First-principles data

* amorphous In-Ga-Zn oxide (In:Ga:Zn = 2:1:3), O atom (bonded to 2 Ga and 1 Zn; 3.25 Å from the defect) at interstitial H (charge -1; as a hydroxyl; nearest metals Zn at 2.4 Å, Ga at 2.4 Å, Zn at 2.4 Å, Zn at 2.7 Å and Ga at 3.1 Å): HSE06 on r2SCAN geometries (remark: such values missed their lab check; a learned potential made the glass; it may ionize in a larger cell; metals trap two of the electrons, and in HSE06 such forms are almost never as stable as charge +1) C_Q (e²qQ/h) of ¹⁷O 4.68 MHz
* BaTiO₃-based perovskite alloy with 1 Na on the Ba sublattice and 1 Ta on the Ti sublattice per 8 formula units, one quasi-random cell, stress-free, space group Cm, pseudocubic axes a ≤ b ≤ c: PBEsol on r2SCAN+rVV10 geometries (remark: this method missed its lab check) high-frequency dielectric constant along a 5.83, optical dielectric constant along the b axis 5.83, ε∞ along c 5.80
* aluminum adatom on free-standing single-layer 1T-SnS₂: r2SCAN+rVV10 (remark: the adatom has sunk in, nearly as a split interstitial; such values missed their lab check) (+2/+1) CTL above the VBM -0.17 eV, (+2/+1) CTL below the CBM 2.13 eV, defect level ε(+2/+1) with respect to the vacuum level -7.29 eV
* reactant complex of the gas-phase oxidative addition Rh(C2H4)2(acac) + PH3 → RhH(C2H4)2(acac)(PH2), singlet; acac: acetylacetonate: r2SCAN-D4//ωB97X-D3(BJ) (remark: not checked against measurements) H(298 K) − ΣH(free reactants, 298 K) -59.4 kJ/mol
* Si, complex of an interstitial manganese atom and a substitutional gallium dopant, charge 0, spin 2, about Cs symmetry, nucleus: Si with 4 Si at 2.36 to 2.42 Å and 1 Mn at 2.74 Å, 2.74 Å from the atom with the most spin: PBEsol on HSE06 geometries (remark: the isotropic part lacks core polarization) isotropic hyperfine constant a(²⁹Si) -2.69 MHz, A_dip(²⁹Si) (A∥ = A_iso + 2A_dip) -1.76 MHz
* clean Rh(111), surface Rh atom (bonded to 9 Rh, and to 2 C of the adsorbate; 0.2 Å above the adsorbate-free surface's top heavy atom; one of 2 alike) beside intact adsorbed Ru(EtCp)2, coverage 1.01 per nm²: RPBE ΔSCF on r2SCAN+rVV10 geometries (remark: its lab check passed, but had no case like this; partly dissociated, with a bond stretched by over 18%) EB(Rh 3d5/2) (EF = 0, calibrated to one experimental line) 307.17 eV, Rh 3d5/2 core-level shift with respect to the substrate line -0.05 eV
* α-BeO, complex of an interstitial hydrogen atom and an oxygen vacancy, charge -3, C1 symmetry, local vibrational mode: the 3rd highest of 3, a bend or wag of H across its bonds to Be and Be: DFT-r2SCAN fractional contribution of the defect's hydrogen atom to the kinetic energy of the mode 0.93, angle between the c axis and the displacement of the defect H atom 28 °
* In-Ga-Zn oxide (amorphous, 1:4:1 metal atomic ratio), O atom (bonded to 1 In and 2 Ga; 2.88 Å from the defect) at interstitial H (charge -1; as H on metal; nearest metals Zn at 1.7 Å, Zn at 1.7 Å, Ga at 2.6 Å, Ga at 3.1 Å and In at 3.3 Å): DFT-r2SCAN (remark: such values missed their lab check; a learned potential made the glass; usually not the lowest form at this charge) C_Q (e²qQ/h) of ¹⁷O 5.09 MHz, asymmetry parameter η of the electric field gradient tensor 0.84
* non-polar orthorhombic (Pbcn) HfO₂ with La on 6.25% of the cation sites, compensating vacancies on 1.56% of the O sites and uncompensated vacancies on 3.12% of the O sites, stress-free, one quasi-random Hf30La2O61 cell: HSE06 on r2SCAN+rVV10 geometries (remark: not checked against measurements; an electronic state is unsure) computed Eg (counting any defect levels) 0.99 eV
* single Sc-for-Ti substitution 1.3 Å under the Al-terminated (110) face of γ-phase TiAl, indices of the four-atom cell: RPBE on rescaled rev-vdW-DF2 geometries (remark: the same calculation in rev-vdW-DF2 missed its lab check on pure metals) E_f(Sc_Ti) with respect to solid Sc and Ti 0.10 eV, segregation energy relative to the equivalent site 4.2 Å below the surface (negative if this site is favored) -0.18 eV
* monoclinic HfO₂ in P2₁/c, monoclinic, complex of a zirconium atom occupying a hafnium lattice site and a titanium atom occupying a hafnium lattice site, charge -1, spin 1/2, about C1 symmetry, nucleus: Ti with 7 O at 2.03 to 2.32 Å, part of the defect and with the most spin: DD-PBE0 on HSE06 geometries (remark: transition-metal guests' couplings missed their lab check; much of the isotropic part may be the PAW potential's error; the orbital term is left out, and may be large) ⁴⁷Ti Fermi contact term a_iso 42.4 MHz
* Ta₂N in P3̄1m, trigonal, antimony atom occupying a tantalum lattice site, rich limits set by the pure elements or spontaneous vacancies, ignoring other compounds: optB86b-vdW on r2SCAN geometries (remark: not checked against measurements) solution energy of Sb under Ta-rich conditions, relative to bulk Sb 4.34 eV, solution energy of Sb under N-rich conditions, relative to bulk Sb 2.79 eV
* RuAl in Pm3̄m, cubic, vanadium atom occupying a ruthenium lattice site: RPBE on r2SCAN geometries (remark: not checked against measurements) V impurity formation energy, referenced to bulk V and bulk Ru 0.68 eV
* amorphous form of In₂O₃, O atom (bonded to 4 In; 3.00 Å from the defect) at interstitial H (charge -1; as H on metal; nearest metals In at 1.9 Å, In at 2.8 Å, In at 2.8 Å, In at 3.1 Å and In at 3.5 Å): DFT-r2SCAN (remark: not checked against measurements; a learned potential made the glass; usually not the lowest form at this charge; without the cell's charged background, about 0.2 eV higher per unit of positive charge; with the core hole its sign may differ) O 1s XPS binding energy shift (initial-state approximation) referenced to the mean of all O sites in the defect-free film 0.24 eV, initial-state O 1s core-level shift (CLS) from the same atom's binding energy in the pristine structure -0.06 eV
* beta-Ga2O3 in C2/m, Be on Ga's site next to F on O's site, in its lowest form at each charge: DFT-r2SCAN (remark: one charge would lose its carrier to a band; not checked against measurements) (+1/0) CTL above the VBM -0.19 eV, shift per unit pressure of the (+1/0) defect level measured from the valence band edge, ET − EV -3 meV/GPa, shift per unit pressure of the (+1/0) trap depth measured from the conduction band edge, EC − ET 48 meV/GPa
* reaction Hf(CH3O)(MeCp)2(NH2)* → Hf(CH3O)(MeCp)2* + NH2* on Hf/N-terminated HfN(100): optB88-vdW//rev-vdW-DF2 (remark: the same calculation in rev-vdW-DF2 missed its lab check) activation energy from the adsorbed reactant 0.75 eV
* clean Pt(111), reaction Pt(MeCp)Me3 → C9H15Pt* + H* (dissociative adsorption), 1.07 nm² cell: RPBE//r2SCAN+rVV10 (remark: not checked against measurements; a more strongly bound state lies off this path; its electronic state is in doubt) E_ads before reaction (negative = bound) 0.30 eV
* loss of one Br atom from adsorbed MoO₂Br₂ to the Mo(321) surface, leaving MoO₂Br* and Br*, at a hydrogen precoverage of 10.8 atoms per nm², 1.11 nm² cell: rev-vdW-DF2 (remark: the layer rearranges into a higher form than its reference, and a lower one may exist) transition-state Mo–Br bond length for the bond being broken 4.19 angstrom, imaginary frequency of the transition state (magnitude, rigid slab) 27 1/cm, q_ads(TS), net Bader charge -2.18 e, zero-point vibrational energy correction to the forward reaction barrier 0.00 eV
* ZnO, complex of an oxygen vacancy and a silver atom occupying a zinc lattice site, net spin 0 μB at charge +1 and 1 μB at charge 0: DD-r2SCAN (remark: one charge is never the lowest (negative U)) (+1/0) CTL above the VBM 2.19 eV, (+1/0) CTL below the CBM 1.16 eV
* Si dangling bond (backed by two O and one Si) with P in place of the Si near the interface of SiO2 on Si(111), 1.4 Å into the amorphous SiO2 from interface 1: HISS (remark: one site in one model; one charge is only metastable; the same calculation in HSE06 missed its lab check) defect level (0/-1) above EV of silicon 2.73 eV
* non-crystalline In-Zn oxide of metal composition In:Zn = 1:3, O atom (bonded to 2 In and 2 Zn; 3.50 Å from the defect) at an O vacancy holding two H (charge 0; as two H on metals; the missing O was bonded to 4 Zn; nearest metals Zn at 1.7 Å, Zn at 2.0 Å, Zn at 2.5 Å, Zn at 3.1 Å and Zn at 3.4 Å): DFT-r2SCAN (remark: such values missed their lab check; a learned potential made the glass; includes a lasting rearrangement of the glass; the sign means little, as η is near 1) C_Q (e²qQ/h) of ¹⁷O 1.05 MHz, asymmetry parameter η of the electric field gradient tensor 0.95
* Te-doped 2H-MoSe₂ (P63/mmc, 6.25% of Se sites substituted, 2.0×10²¹ cm⁻³), bulk layered crystal, periodic array of neutral dopants, at the undoped r2SCAN+rVV10 lattice, no spin-orbit coupling: HSE06 on r2SCAN+rVV10 geometries (remark: not checked against measurements) doping-induced valence band edge shift (aligned at the host cores) 0.028 eV, spectral weight retained by the valence band edge 98 %, Te character of the VBM 1.3 %, shift of the conduction band minimum on doping, referenced to the host atomic cores -0.037 eV, CBM spectral weight 98 %, CBM weight on Te 4.3 %
* rutile SnO₂, calcium atom occupying a tin lattice site, net spin 2 μB at charge 0 and 1 μB at charge -1: DFT-HSE06 (0/-1) CTL above the VBM 0.89 eV, (0/-1) CTL below the CBM 1.97 eV
* non-crystalline In-Ga oxide of metal composition In:Ga = 1:2, O atom (bonded to 2 In and 2 Ga; 2.84 Å from the defect) at interstitial H (charge -1; as H on metal; nearest metals In at 1.8 Å, Ga at 1.9 Å, Ga at 2.6 Å, In at 2.7 Å and Ga at 3.2 Å): LAK on r2SCAN geometries (remark: such values missed their lab check; a learned potential made the glass; usually not the lowest form at this charge) C_Q (e²qQ/h) of ¹⁷O 1.70 MHz
* P21/c monoclinic HfO₂ with cation-site Al (6.25%) and anion-site H (3.12%), stress-free, one quasi-random Hf30Al2O62H2 cell: DFT-PBEsol mean static dielectric constant at fixed strain 17.9, minimum principal static dielectric constant (clamped, constant strain) 14.9, intermediate principal static dielectric constant at constant strain 18.3, largest eigenvalue of the static dielectric tensor at fixed strain 20.4
* ZrO₂(1̄11) (monoclinic, fluorinated surface, 18.0 F/nm²), ligand transfer F* + AlCl(CH3)2 → CH3* + AlFCl(CH3), which hands CH3 to a top Zr atom (originally bonded to 5 F and 3 O; already with 2 CH3 in place of as many F), 1.33 nm² cell: HSE06-D3(BJ)//r2SCAN+rVV10 (remark: not checked against measurements; the starting surface has a lower form; the surface is metastable, as it has a lower form) E_ads before reaction (negative = bound) -1.49 eV
* Ge, complex of a substitutional sulfur dopant and a substitutional aluminum dopant, net spin 1 μB at charge 0 and 0 μB at charge -1: DFT-r2SCAN (remark: it has rearranged away from the named sites; one charge would lose its carrier to a band; depends on the cell's size; one vibration describes it poorly; from an extrapolated curve; such values missed their lab check) Huang–Rhys factor in charge state 0, starting from the geometry of charge state -1 37, Huang–Rhys factor in charge state -1, starting from the geometry of charge state 0 0.12
* gaseous Ir(PF3)2, name: bis(trifluorophosphine)iridium: G0W0@ωB97X-D3(BJ)//ωB97X-D3(BJ) (remark: not checked against measurements) vertical ionization energy from occupied level 19 (counted from the HOMO, degenerate levels as one) 19.4 eV, vertical ionization energy from occupied level 20 (counted from the HOMO, degenerate levels as one) 22.6 eV, vertical ionization energy from occupied level 21 (counted from the HOMO, degenerate levels as one) 38.2 eV, vertical ionization energy from occupied level 22 (counted from the HOMO, degenerate levels as one) 39.7 eV
* gas-phase formation of Nb(OH)₂F₃ and HF from Nb(OH)F₄ and H₂O by protonolysis: transition-state theory with Eckart tunneling on PBE0-D3(BJ)//ωB97X-D3(BJ) (remark: the same calculation in ωB97M-V missed its lab check on rates) log₁₀ of the second-order rate constant (cm³ molecule⁻¹ s⁻¹) in the infinite-pressure limit at 100 °C -15.1, log₁₀ of the second-order rate constant (cm³ molecule⁻¹ s⁻¹) in the infinite-pressure limit at 200 °C -14.8, log₁₀ of the second-order rate constant (cm³ molecule⁻¹ s⁻¹) in the infinite-pressure limit at 300 °C -14.6, log₁₀ of the second-order rate constant (cm³ molecule⁻¹ s⁻¹) in the infinite-pressure limit at 400 °C -14.4
* amorphous InGaZnO4 of low density (5.53 g/cm³), O vacancy with one H 2.1 Å away (charge 0; as H on metal; the missing O was bonded to 2 In and 1 Zn; the metals nearest to the vacant site are In at 2.1 Å, In at 2.1 Å, Zn at 2.4 Å, Zn at 3.6 Å and Zn at 3.6 Å): HSE06 on r2SCAN geometries (remark: not checked against measurements; a learned potential made the glass; the structure isn't a minimum in HSE06; it may ionize in a larger cell; this form is never the stable one in HSE06) standard deviation of the complete electron paramagnetic resonance line shape from hyperfine coupling to indium, gallium and hydrogen nuclei 389.4 mT, square root of the second central moment of the full EPR spectrum due to In, Ga and H hyperfine interactions without the nucleus contributing most 149.4 mT, spin participation ratio (as a fraction of a cell of about 170 atoms) 0.043
* •N≡Ga3 dangling bond with an added F, near the interface of Si₃N₄ on polar-face GaN, 1.0 Å into the GaN from interface 2, the N face, (000-1), of GaN against Si3N4: DFT-HSE06 (remark: one site in one model; the site was built around H, so may be tight; a lower structure may be missing; a nearby site is lower; a lower state of another sort isn't counted; not checked against measurements) F dissociation energy to an interstitial site 4.9 Å into GaN, EF at EV of GaN (positive if bound) 1.83 eV
* the reaction SiHCl3* → SiCl3* + H* on Ni/Si-terminated NiSi(111) precovered with 1.9 (Cp) per nm², 1.54 nm² cell: rev-vdW-DF2 (remark: this method missed its lab check on clean surfaces' barriers; the saddle is mainly another motion than the bond's breaking) activation energy from the adsorbed reactant 0.25 eV, transition-state energy relative to the gas-phase reactant -0.24 eV